First-principles data

We ran a thermal average over PBEsol's bands (fitted to HSE06's, with spin-orbit coupling) on RhSbSe [P2₁3] and found that its holes' conductivity mass on HSE06's bands is 0.348 mₑ.

When CuAl3P2Te2 [P-4m2] is calculated with a thermal average over PBEsol's bands (fitted to HSE06's, with spin-orbit coupling) (remark: not converged), the holes' conductivity mass on HSE06's bands is 0.609 mₑ.

When CsErTe2 [R-3m] is calculated with a thermal average over PBEsol's bands (fitted to HSE06's), the holes' conductivity mass on HSE06's bands is 0.524 mₑ.

We ran a thermal average over PBEsol's bands (fitted to HSE06's, with spin-orbit coupling) on HgBeS2 [I-42d] and found that its holes' conductivity mass on HSE06's bands is 0.915 mₑ.